Calculated properties

Compound	Space group	Functional	Result
tetragonal Sc2AgAu3	P4mm	r²SCAN	average volume of scandium atoms by Bader partitioning 10.5 Å^3; average volume of silver atoms by Bader partitioning 20.0 Å^3; average volume of gold atoms by Bader partitioning 23.1 Å^3
GeS	Amm2	r2SCAN+rVV10	average volume of germanium atoms by Bader partitioning 18.2 Å^3; average volume of sulfur atoms by Bader partitioning 24.6 Å^3
cubic SrLa12Co6	Im-3	r²SCAN	average volume of strontium atoms by Bader partitioning 30.2 Å^3; average volume of lanthanum atoms by Bader partitioning 32.0 Å^3; average volume of cobalt atoms by Bader partitioning 23.2 Å^3
orthorhombic Ni2Pt3Cu3	Immm	r²SCAN	average volume of nickel atoms by Bader partitioning 10.5 Å^3; average volume of platinum atoms by Bader partitioning 16.9 Å^3; average volume of copper atoms by Bader partitioning 10.3 Å^3
orthorhombic BaCuSb3	Cmcm	r2SCAN+rVV10	average volume of barium atoms by Bader partitioning 27.4 Å^3; average volume of copper atoms by Bader partitioning 16.9 Å^3; average volume of antimony atoms by Bader partitioning 31.4 Å^3
K3O(NO2)	I4cm	r²SCAN	average volume of potassium atoms by Bader partitioning 21.1 Å^3; average volume of nitrogen atoms by Bader partitioning 14.0 Å^3; average volume of oxygen atoms by Bader partitioning 18.5 Å^3
hexagonal Mn4ZnGeN2	P-6m2	r²SCAN	average volume of manganese atoms by Bader partitioning 10.4 Å^3; average volume of zinc atoms by Bader partitioning 16.9 Å^3; average volume of germanium atoms by Bader partitioning 18.2 Å^3; average volume of nitrogen atoms by Bader partitioning 10.5 Å^3
LaPtO3	C2/m	r²SCAN	average volume of lanthanum atoms by Bader partitioning 17.9 Å^3; average volume of platinum atoms by Bader partitioning 15.6 Å^3; average volume of oxygen atoms by Bader partitioning 11.5 Å^3
tetragonal Ca2Pt3AuSn4	P-4m2	r²SCAN	average volume of calcium atoms by Bader partitioning 15.2 Å^3; average volume of platinum atoms by Bader partitioning 28.3 Å^3; average volume of gold atoms by Bader partitioning 25.7 Å^3; average volume of tin atoms by Bader partitioning 21.7 Å^3
monoclinic Cs2SiSeS2	C2/m	r2SCAN+rVV10	average volume of cesium atoms by Bader partitioning 39.4 Å^3; average volume of silicon atoms by Bader partitioning 6.7 Å^3; average volume of selenium atoms by Bader partitioning 43.7 Å^3; average volume of sulfur atoms by Bader partitioning 37.0 Å^3
monoclinic La6SbAs3Se2	C2/m	r2SCAN+rVV10	average volume of lanthanum atoms by Bader partitioning 23.4 Å^3; average volume of antimony atoms by Bader partitioning 42.1 Å^3; average volume of arsenic atoms by Bader partitioning 35.5 Å^3; average volume of selenium atoms by Bader partitioning 34.7 Å^3
hexagonal Nb2Mn3Ir	P63/mmc	r²SCAN	average volume of niobium atoms by Bader partitioning 15.3 Å^3; average volume of manganese atoms by Bader partitioning 12.5 Å^3; average volume of iridium atoms by Bader partitioning 21.1 Å^3
Cs2CuCrS4	C2/c	r2SCAN+rVV10	average volume of cesium atoms by Bader partitioning 36.5 Å^3; average volume of copper atoms by Bader partitioning 13.0 Å^3; average volume of chromium atoms by Bader partitioning 9.8 Å^3; average volume of sulfur atoms by Bader partitioning 31.3 Å^3
monoclinic CaV2(HPO4)(PO4)2	P21/c	r2SCAN+U	average volume of calcium atoms by Bader partitioning 11.8 Å^3; average volume of vanadium atoms by Bader partitioning 8.1 Å^3; average volume of hydrogen atoms by Bader partitioning 1.2 Å^3; average volume of phosphorus atoms by Bader partitioning 2.8 Å^3; average volume of oxygen atoms by Bader partitioning 14.1 Å^3
Na2RhF6	P42/mnm	r²SCAN	average volume of sodium atoms by Bader partitioning 8.2 Å^3; average volume of rhodium atoms by Bader partitioning 10.6 Å^3; average volume of fluorine atoms by Bader partitioning 16.1 Å^3
trigonal TaNbRu	P3m1	r²SCAN	average volume of tantalum atoms by Bader partitioning 14.8 Å^3; average volume of niobium atoms by Bader partitioning 15.0 Å^3; average volume of ruthenium atoms by Bader partitioning 19.1 Å^3
orthorhombic YPd4	Imma	r²SCAN	average volume of yttrium atoms by Bader partitioning 13.4 Å^3; average volume of palladium atoms by Bader partitioning 17.9 Å^3
monoclinic AgP3S6	P2/c	r2SCAN+rVV10	average volume of silver atoms by Bader partitioning 18.6 Å^3; average volume of phosphorus atoms by Bader partitioning 12.5 Å^3; average volume of sulfur atoms by Bader partitioning 26.7 Å^3
triclinic C20H15N3O2	P-1	r2SCAN+rVV10	average volume of carbon atoms by Bader partitioning 10.1 Å^3; average volume of hydrogen atoms by Bader partitioning 6.2 Å^3; average volume of oxygen atoms by Bader partitioning 15.2 Å^3; average volume of nitrogen atoms by Bader partitioning 14.9 Å^3
Y2PtGa3	Cm	r²SCAN	average volume of yttrium atoms by Bader partitioning 15.7 Å^3; average volume of platinum atoms by Bader partitioning 27.3 Å^3; average volume of gallium atoms by Bader partitioning 20.1 Å^3
orthorhombic AuGeS	Amm2	r²SCAN	average volume of gold atoms by Bader partitioning 25.6 Å^3; average volume of germanium atoms by Bader partitioning 16.3 Å^3; average volume of sulfur atoms by Bader partitioning 23.6 Å^3
cubic LaCu3Co4O12	Im-3	r2SCAN+U	average volume of lanthanum atoms by Bader partitioning 14.9 Å^3; average volume of copper atoms by Bader partitioning 8.4 Å^3; average volume of cobalt atoms by Bader partitioning 7.1 Å^3; average volume of oxygen atoms by Bader partitioning 9.7 Å^3
monoclinic Y8CuZn2	C2/m	r²SCAN	average volume of yttrium atoms by Bader partitioning 22.9 Å^3; average volume of copper atoms by Bader partitioning 37.8 Å^3; average volume of zinc atoms by Bader partitioning 37.6 Å^3
rhombohedral HgGe2I4	R-3m	r2SCAN+rVV10	average volume of mercury atoms by Bader partitioning 43.0 Å^3; average volume of germanium atoms by Bader partitioning 19.1 Å^3; average volume of iodine atoms by Bader partitioning 42.2 Å^3